Simulation summary

rutile TiO2, (100) film clamped to the lattice of WO2, space group C2; DFT-LDA (remark: not checked against measurements; one mode may be slightly unstable); E(strained) − E(stress-free) 167.9 meV per formula unit; mean biaxial stress (negative if compressive) -8.2 GPa; in-plane misfit strain from the basal lattice constant (tensile positive) 6.77 %; imposed in-plane lattice strain via the c-axis length (+ = tensile) -5.62 %
a-InGaZnO4 at a low density of 4.75 g/cm³, O atom (bonded to 2 In and 2 Zn at 1.92 to 2.46 Å), melt-quench model no. 2, without defects; r2SCAN with semicore states (remark: such values missed their lab check; a learned potential made the glass); nuclear quadrupole coupling constant C_Q of ¹⁷O 3.68 MHz
perovskite NdInO3, stress-free, space group Pnma, pseudocubic axes a ≤ b ≤ c, single domain at 0 K and fixed strain; GGA-PBEsol; zero-frequency relative permittivity along a 26.2; static relative permittivity along the b axis 20.4; zero-frequency relative permittivity for E ∥ c 20.4
AlCl3 on the fluorinated (001) surface of monoclinic ZrO2 carrying 7.5 bridging F atoms per nm², associative (non-dissociative) adsorption at 0.93 nm⁻²; HSE06-D3//r2SCAN+rVV10 (remark: not checked against measurements); binding energy relative to ½ Al2Cl6 (negative = more stable than ½ Al2Cl6) -1.73 eV